Compound & Space group & Theory & Result \\
\hline
AgGaSnTe$_{4}$ & I-4 & r2SCAN+rVV10 shifted to the HSE06 gap & ordinary refractive index at 589 nm 4.25; refractive index n$_{c}$ at 589 nm 4.22 \\
RbAgCeBr$_{6}$ & P-31c & r2SCAN+rVV10 shifted to the HSE06 gap & ordinary refractive index at 589 nm 2.45; refractive index n$_{c}$ at 589 nm 2.01 \\
Dy$_{4}$B$_{6}$O$_{15}$ & C2/c & r2SCAN shifted to the HSE06 gap & index of refraction for b-polarized light (589 nm) 1.82; n(589 nm) at 17° from c 1.84; index of refraction at 23° to the a-axis for a wavelength of 589 nm 1.84 \\
CsTl$_{2}$BiBr$_{6}$ & R3 & r2SCAN shifted to the HSE06 gap with spin–orbit coupling & ordinary refractive index at 589 nm 2.20; refractive index n$_{c}$ at 589 nm 2.18 \\
MgAl$_{2}$Te$_{3}$Se & P1 & r2SCAN+rVV10 shifted to the HSE06 gap & index of refraction at 25° to the b-axis for a wavelength of 589 nm 2.65; index of refraction at 3° to the a-axis for a wavelength of 589 nm 2.66; n(589 nm) at 56° from c 2.69 \\
CdMn$_{2}$(P$_{2}$O$_{7}$)$_{2}$ & P-1 & r2SCAN+U shifted to the HSE06 gap & n(589 nm) at 44° from c 1.70; index of refraction at 56° to the b-axis for a wavelength of 589 nm 1.77; index of refraction at 46° to the a-axis for a wavelength of 589 nm 1.87 \\
Tl$_{3}$MoBr$_{2}$Cl$_{6}$ & P-1 & r2SCAN+U+rVV10 shifted to the HSE06 gap & index of refraction at 32° to the b-axis for a wavelength of 589 nm 2.27; index of refraction at 29° to the a-axis for a wavelength of 589 nm 2.31; n(589 nm) at 25° from c 2.58 \\
Fe$_{3}$CrSb$_{2}$(PO$_{4}$)$_{6}$ & R3 & r2SCAN+U shifted to the HSE06 gap & ordinary refractive index at 589 nm 1.84; refractive index n$_{c}$ at 589 nm 1.89 \\